DFT results

According to MACE-MPA-0 (machine-learned potential), HfTi2MoN4 in P4/mmm has a mean atomic volume of 10 Å³ per atom.

According to PW91, LaH2F in P6/mmm (-1% uniaxial strain parallel to [11-20]) has a mean atomic volume of 18 Å³ per atom.

According to PBE, LiMg6InO8 in P4/mmm (+0.75% biaxial strain in the (110) plane) has a mean atomic volume of 10 Å³ per atom.

At the r2SCAN+D3(BJ) level, ordered PtS0.25SeTe0.75 in Cm (+3.6% isotropic strain within the (001) plane) shows a mean atomic volume of 24 Å³ per atom.